Calculated properties

formula; space group; case; theory; remark; ⁴⁷Ti quadrupolar coupling constant [MHz]
rutile TiO2; P42/mnm; Mn on Ti's site, charge 0, spin 3/2, about D2h symmetry, nucleus: Ti with 6 O at 1.92 to 2.00 Å, 3.56 Å from the atom with the most spin, mean of 4 alike; PBEsol on HSE06 geometries; not checked against measurements; -18.3
MgO; -; Ti–vacancy complex (Ti_Mg–V_O), charge -1, spin 3/2, about C4v symmetry, nucleus: Ti with 5 O at 2.23 to 2.36 Å, part of the defect and with the most spin; r2SCAN on HSE06 geometries; not checked against measurements; 18.0
o-HfO2; Pca21; Ti on the Hf site, charge +2, spin 1, about C1 symmetry, nucleus: Ti with 7 O at 1.91 to 2.25 Å, part of the defect, 2.25 Å from the atom with the most spin; DD-PBE0 on HSE06 geometries; "not checked against measurements; a lower, rearranged state exists; the electron may be partly the host's own"; 32.5